MACE-MPA-0 (machine-learned potential) predicts that CaAg6Ge2 (P4/mmm, #123) (on the lattice of CaAg6Sn2) has a VRH shear modulus G of 13.23 GPa, a Young's modulus (Voigt–Reuss–Hill average) of 35.27 GPa, an elastic modulus C11 of 57.95 GPa, an elastic modulus C12 of 13.18 GPa, an elastic modulus C13 of 31.84 GPa and an elastic modulus C33 of 49.31 GPa.

PET-OMAD-S (machine-learned potential) predicts that ZnMgSe2 (P1, #1) has a VRH shear modulus G of 18.19 GPa, a Young's modulus (Voigt–Reuss–Hill average) of 48.99 GPa, a highest Γ-point phonon frequency of the simulation cell of 313.4 cm^-1, a total-energy difference E − E(ordered Pmc21) of 2.834 meV per atom, a ν (Hill average) of 0.346 and an aggregate compressional wave velocity V_P of 4.274 km s⁻¹.

MACE-MPA-0 (machine-learned potential) predicts that CaPb3 (Pm-3m, #221) has a VRH shear modulus G of 14.90 GPa, a Young's modulus (Voigt–Reuss–Hill average) of 39.24 GPa, an elastic modulus C11 of 50.19 GPa, an elastic modulus C12 of 28.32 GPa, an elastic modulus C44 of 18.34 GPa and a ν (Hill average) of 0.316.

PET-MAD-S 1.6+D3(BJ) (machine-learned potential) predicts that Fr2ZrH6 (P-3m1) has a VRH shear modulus G of 8.23 GPa, a Young's modulus (Voigt–Reuss–Hill average) of 20.94 GPa, an elastic modulus C11 of 32.19 GPa, an elastic modulus C12 of 10.92 GPa, an elastic modulus C13 of 12.02 GPa and an elastic modulus C33 of 14.82 GPa.

PET-OMat-S (machine-learned potential) gives Mn2NiSn3 (Cmmm, #65) a VRH shear modulus G of 45.02 GPa, a Young's modulus (Voigt–Reuss–Hill average) of 111.5 GPa, a ν (Hill average) of 0.238, an aggregate compressional wave velocity V_P of 4.082 km s⁻¹, a transverse elastic wave velocity in the polycrystal of 2.392 km s⁻¹ and a Θ_D (elastic) of 298.8 K.

DFT (PBEsol) gives InAlPAs (P3m1) (on the lattice of InAlPSb) a VRH shear modulus G of 31.64 GPa, a Young's modulus (Voigt–Reuss–Hill average) of 74.82 GPa, an elastic modulus C11 of 85.37 GPa, an elastic modulus C12 of 21.55 GPa, an elastic modulus C13 of 11.02 GPa and an elastic modulus C33 of 95.22 GPa.

MACE-MPA-0 (machine-learned potential) gives BaAu3Cu2 (P6/mmm, #191) (on the lattice of BaPt3Cu2) a VRH shear modulus G of 41.86 GPa, a Young's modulus (Voigt–Reuss–Hill average) of 113.0 GPa, an elastic modulus C11 of 173.4 GPa, an elastic modulus C12 of 97.59 GPa, an elastic modulus C13 of 98.97 GPa and an elastic modulus C33 of 193.6 GPa.

DFT (PBEsol) predicts that Sn3SeTe2 (P-3m1, #164) has a VRH shear modulus G of 30.70 GPa, a Young's modulus (Voigt–Reuss–Hill average) of 76.33 GPa, a ν (Hill average) of 0.243, an aggregate compressional wave velocity V_P of 3.732 km s⁻¹, a transverse elastic wave velocity in the polycrystal of 2.173 km s⁻¹ and a Θ_D (elastic) of 232.6 K.

rigid-ion Morse (force field) gives TiO2 (Fd-3m) a VRH shear modulus G of 25.00 GPa, a Young's modulus (Voigt–Reuss–Hill average) of 68.77 GPa, a ν (Hill average) of 0.376, an aggregate compressional wave velocity V_P of 8.127 km s⁻¹, a transverse elastic wave velocity in the polycrystal of 3.628 km s⁻¹ and a Θ_D (elastic) of 426.8 K. Measurements on TiO2 (phase not stated) find a Young's modulus of 293 GPa, a transverse speed of sound of 5.13 km/s (298 K) and a Debye temperature of 778 K (calorimetric). Measurements on TiO2 (rutile, P42/mnm) find a shear modulus of 112.4 GPa (ultrasonic), a Poisson's ratio of 0.28 and a longitudinal speed of sound of 9.27 km/s (polycrystal).

MACE-MPA-0 (machine-learned potential) predicts that Co6SiSb (P4/mmm, #123) has a VRH shear modulus G of 65.32 GPa, a Young's modulus (Voigt–Reuss–Hill average) of 174.8 GPa, an elastic modulus C11 of 247.1 GPa, an elastic modulus C12 of 117.5 GPa, an elastic modulus C13 of 168.6 GPa and an elastic modulus C33 of 226.4 GPa.

MACE-MPA-0 (machine-learned potential) gives Nb2TiGeC4 (P3m1, #156) a VRH shear modulus G of 33.13 GPa, a Young's modulus (Voigt–Reuss–Hill average) of 92.76 GPa, an elastic modulus C11 of 241.3 GPa, an elastic modulus C12 of 139.4 GPa, an elastic modulus C13 of 150.2 GPa and an elastic modulus C33 of 143.0 GPa.

MACE-MPA-0 (machine-learned potential) gives Ba4Co (Pm-3m, #221) a VRH shear modulus G of 6.17 GPa, a Young's modulus (Voigt–Reuss–Hill average) of 16.19 GPa, an elastic modulus C11 of 26.20 GPa, an elastic modulus C12 of 8.34 GPa, an elastic modulus C44 of 4.80 GPa and a ν (Hill average) of 0.311.